{"compound": "a-In-Zn-O (cation ratio In:Zn = 1:1)", "system": "nearest metal to an H on metal at an O vacancy holding two H (charge 0)", "method": "LAK ΔSCF on r2SCAN geometries", "remark": "not checked against measurements; a learned potential made the glass; most sites include a lasting rearrangement of the glass", "average In 3d binding energy shift for 5 sites occupied by In, with respect to the In average in the defect-free film [eV]": 0.05, "minimum In 3d core-level binding-energy shift over 5 In sites (relative to the In mean in the defect-free film) [eV]": -0.05, "In 3d binding energy minus its mean over In atoms in the defect-free film, highest of 5 sites where the atom in question is In [eV]": 0.17, "1σ width of the In 3d core-level shift (CLS) distribution for the 5 sites where that species is In [eV]": 0.10}